{"formula": "Rb2Bi(IO3)5", "sg": "Aem2", "xc": "r²SCAN shifted to the HSE06 gap+SOC", "refractive index at long wavelengths": 1.99, "electronic permittivity": 3.96, "refractive index at 589 nm": 2.05, "birefringence at long wavelengths": 0.049, "birefringence at 589 nm": 0.056, "Abbe number": 21}
{"formula": "NaCe2N3", "sg": "Immm", "xc": "DFT (r2SCAN)", "electron mass (along c) [m_e]": 10, "electron mass (along a) [m_e]": 28, "electron mass (along b) [m_e]": 29}
{"formula": "PtGa2Al", "sg": "Cmcm", "xc": "DFT (r2SCAN)", "energy of formation [eV/atom]": -0.52}
{"formula": "Sb2(SO4)3", "sg": "R-3c", "xc": "r²SCAN shifted to the HSE06 gap", "refractive index at long wavelengths": 1.76, "electronic permittivity": 3.09, "refractive index at 589 nm": 1.79, "birefringence at long wavelengths": 0.021, "birefringence at 589 nm": 0.024, "Abbe number": 34}
{"formula": "Li3Rh2PaS6", "sg": "C2/m", "xc": "DFT (r2SCAN)", "net moment [μB/atom]": 0.17}
{"formula": "CaSnSe2F", "sg": "P4/nmm", "xc": "r²SCAN+rVV10", "nearest neighbours (Ca–F) [Å]": 2.34, "nearest neighbours (Sn–Se) [Å]": 2.53}
{"formula": "C14H8Cl2N2O4", "sg": "P-1", "xc": "r²SCAN+rVV10", "energy of formation [eV/atom]": -0.23}
{"formula": "RbHo(SeO4)2", "sg": "P-3", "xc": "DFT (r2SCAN)", "volume [Å³/atom]": 17.7}
{"formula": "MgGa6Sn2", "sg": "C2/m", "xc": "DFT (r2SCAN)", "reflectance (450 nm) [%]": 86, "reflectance (550 nm) [%]": 86, "reflectance (633 nm) [%]": 86, "reflectance (650 nm) [%]": 86}
{"formula": "MnSnF4", "sg": "C2", "case": "119Sn Mössbauer spectroscopy", "xc": "r²SCAN+rVV10", "isomer shift against CaSnO3 or SnO2 (Sn) [mm/s]": 3.62, "quadrupole splitting (Sn) [mm/s]": 1.72, "field gradient Vzz (Sn) [×10²¹ V/m²]": -20.2, "field gradient's asymmetry (Sn)": 0.43}
{"formula": "LaRh4B", "sg": "P6/mmm", "xc": "DFT (r2SCAN)", "field gradient Vzz (B) [×10²¹ V/m²]": -0.52, "field gradient's asymmetry (B)": 0.00, "quadrupole coupling size (B) [MHz]": 0.507, "highest NQR line (B) [MHz]": 0.254}
{"formula": "RbTlMn2Br6", "sg": "C2/c", "xc": "r²SCAN+U+rVV10", "volume [Å³/atom]": 34.1}